{"formula": "C₁₃H₁₀Cl₂N₂PtS", "sg": "P-1", "xc": "r2SCAN+rVV10", "mean net atomic charge of N from Bader analysis [e]": -0.58, "mean net atomic charge of H from Bader analysis [e]": 0.08, "mean net atomic charge of Pt from Bader analysis [e]": 0.56, "mean net atomic charge of C from Bader analysis [e]": 0.04, "mean net atomic charge of S from Bader analysis [e]": 0.13, "mean net atomic charge of Cl from Bader analysis [e]": -0.40}
{"formula": "Pt₂Ga₁₃", "sg": "P-1", "xc": "r²SCAN", "mean net atomic charge of Pt from Bader analysis [e]": -1.33, "mean net atomic charge of Ga from Bader analysis [e]": 0.20}
{"formula": "Pd14SnSb", "sg": "P4/mmm", "xc": "r²SCAN", "mean net atomic charge of Pd from Bader analysis [e]": -0.12, "mean net atomic charge of Sn from Bader analysis [e]": 0.92, "mean net atomic charge of Sb from Bader analysis [e]": 0.73}
{"formula": "Ba7Ca2Mn3V2O20", "sg": "R-3m", "xc": "r2SCAN+U", "mean net atomic charge of Ba from Bader analysis [e]": 1.60, "mean net atomic charge of Ca from Bader analysis [e]": 1.55, "mean net atomic charge of Mn from Bader analysis [e]": 1.95, "mean net atomic charge of V from Bader analysis [e]": 2.24, "mean net atomic charge of O from Bader analysis [e]": -1.23}